DFT results

Calculations on the (010) surface of BaVO2(PO4) in P21/c (ending in O over Ba, from the bulk band edges) with HSE yield an electron affinity of 3.52 eV.